Simulation summary

r2SCAN+U predicts that Mn3F10 [Cmmm] has a density of 3.47 g/cm^3, an E_compound − E_competing phases of 23 meV atom⁻¹ and an electronic density of states at the Fermi level N(E_F) of 0.02 per eV per atom.
r2SCAN+U predicts that MnThO3 [Pnma] has a net magnetization of 0.00 μB per atom.